| crystal | system | theory | remark | QCC C_Q for Zn-67 [MHz] | quadrupole asymmetry parameter η |
|---|---|---|---|---|---|
| a-InGaZnO4 at a low density of 4.75 g/cm³ | Zn atom (bonded to 4 O at 1.87 to 2.18 Å), defect-free, quenched sample 2 | DFT-r2SCAN | such values missed their lab check; a learned potential made the glass | 31.5 | 0.86 |